| Formula | Symmetry | Case | Theory | Remark | Result |
|---|---|---|---|---|---|
| K2NiF4-type Ca2GeO4 | - | (100) plane strained biaxially by -0.75% | WC | - | hole mass (harmonic mean over directions) 1.228 m_e |
| C22H18B2 | P21/c | at 8 GPa | r2SCAN+D4 | doubtful | hole mass (harmonic mean over directions) 2.003 m_e |
| Sn2ZnMgO6 | R3 | fixed ZnCdSn2O6 cell | PBEsol | - | hole mass (harmonic mean over directions) 1.952 m_e |
| Cd6S5Se | P31m | - | vdW-DF-cx | - | hole mass (harmonic mean over directions) 0.320 m_e |
| LiLuNiSi | F-43m | - | r2SCAN | - | hole mass (harmonic mean over directions) 0.318 m_e |
| C11H17NO3 | P1 | under uniaxial strain of +0.75% in the [001] direction | r2SCAN+D3(BJ) | doubtful | hole mass (harmonic mean over directions) 4.514 m_e |
| Kr | Fm-3m | - | PBEsol+D3(BJ)+SOC | doubtful | hole mass (harmonic mean over directions) 2.573 m_e |
| AlGa3TeSe3 | P3m1 | P = 2 GPa | rev-vdW-DF2 | - | hole mass (harmonic mean over directions) 0.156 m_e |
| AlAsO4 | Cmcm | - | PBEsol | doubtful | hole mass (harmonic mean over directions) 2.590 m_e |
| BI3 | P63/m | at 2 GPa | rev-vdW-DF2 | doubtful | hole mass (harmonic mean over directions) 1.093 m_e |
| HgLiFrSe2 | I-4m2 | - | WC | - | hole mass (harmonic mean over directions) 0.309 m_e |
| Cu2AgFrS2 | C2/c | atomic ordering with P-1 symmetry | r2SCAN | - | hole mass (harmonic mean over directions) 0.734 m_e; energy relative to the C2/m order with 67% unlike pairs 1.473 meV/atom |
| PdRb2S2 | Cmc21 | - | r2SCAN | doubtful | hole mass (harmonic mean over directions) 1.512 m_e |
| GaPO4 | C2/m | - | PBEsol | doubtful | hole mass (harmonic mean over directions) 4.973 m_e |
| MoW3S7Te | P3m1 | - | rVV10 | doubtful: the gap is so narrow that the bands may be inverted | hole mass (harmonic mean over directions) 1.178 m_e |
| Ti4SrBa5O14 | Amm2 | P = 3 GPa | r2SCAN-L | doubtful | hole mass (harmonic mean over directions) 1.462 m_e |
| OsLiCsO4 | I-4 | - | r2SCAN | doubtful | hole mass (harmonic mean over directions) 8.309 m_e |
| Al2Ag2S3Te | C2 | under uniaxial strain of -0.8% in the [001] direction | HSE06 | doubtful | hole mass (harmonic mean over directions) 1.447 m_e |
| Ag2SbGaSe4 | Ama2 | - | MVS | - | hole mass (harmonic mean over directions) 0.488 m_e |
| Li2BaGeS4 | I-42m | - | PBEsol | - | hole mass (harmonic mean over directions) 0.881 m_e; shear modulus (Hill average) 22.34 GPa; Young's modulus (Hill average) 57.21 GPa; Poisson's ratio (Hill average) 0.281; longitudinal speed of sound in a polycrystal 4.674 km/s |
| HfTiFe3P2 | R3m | - | PBEsol | - | hole mass (harmonic mean over directions) 0.536 m_e; median energy of the optical transitions 2.328 eV |
| Al4Y3GdO12 | Pm | - | PBEsol | - | hole mass (harmonic mean over directions) 1.045 m_e; largest spin moment on one atom 6.858 μB |
| zinc-blende BeSe | F-43m | -3% biaxial strain in the (111) plane | GLLB-SC | - | hole mass (harmonic mean over directions) 0.377 m_e |
| HfLi2K2S4 | C2/m | +3.38% shear, axes [010] and [001] | r2SCAN+rVV10+SOC | doubtful | hole mass (harmonic mean over directions) 0.758 m_e |